Simulation summary

gas-phase dissociation SnHEt3 → SnHEt2 + C2H5; r2SCAN-D4//ωB97X-D3(BJ) (remark: not checked against measurements); energy required to break the bond at T = 0 K 2.43 eV
α-aluminium oxide (R-3c), Au(i) center, spin magnetic moments of 0 and 1 μB in charge states +3 and +2, respectively, metastable in charge state +2; HISS (remark: the same atoms are lower as another defect; one vibration describes it poorly; such values missed their lab check); Huang–Rhys factor for lattice relaxation after the charge-state change +2 → +3, evaluated in charge state +3 30; effective phonon frequency ħΩ for charge state +3 in the +3/+2 configuration coordinate diagram 36 meV; Huang–Rhys factor for lattice relaxation after the charge-state change +3 → +2, evaluated in charge state +2 65; effective phonon frequency ħΩ for charge state +2 in the +3/+2 configuration coordinate diagram 39 meV; emission FWHM at 0 K for electron capture in charge state +3 0.78 eV; emission FWHM at 0 K for hole capture in charge state +2 0.54 eV